First-principles data

compound, case, functional, change in outward dipole moment per cell from the initial surface to the transition state [e Å], Hirshfeld charge at the saddle point on the O atom taking part in the reaction [e], Hirshfeld charge at the saddle point on the H atom taking part in the reaction [e], change in the slab's outward dipole per simulation cell from the unreacted surface to the products before desorption [e Å]
Si(110) with a monolayer of H (one on each outermost Si atom), "etch step (*Si)(*SiH)SiF2 + H2O(g) → (*SiH)SiF2(OH) + *SiH (H2O breaking the Si-Si back bond; once the site has reacted with 1 HF), 1.25 nm² cell", r2SCAN+rVV10, 0.16, -0.12, 0.11, -0.20